Computed values

crystal, system, theory, remark, result
bare Si0.5Ge0.5(100) slab whose surface dimers are buckled with p(2×2) periodicity, "reaction Si2H6 → SiH2(SiH3)* + H*, 1.22 nm² periodic slab model", r²SCAN+rVV10, one random arrangement of the alloy, newly formed Si-Ge bond length in the product 2.39 Å; newly formed H-Si bond length in the product 1.50 Å
H-terminated Ge(110), "reaction SiH2Cl2(g) + H* → SiH2Cl* + HCl(g) (exchange with a surface group; the two bonds swap partners) at a surface Ge atom, 1.36 nm² simulation cell", r²SCAN+rVV10, -, new Si-Ge bond length in the product 2.39 Å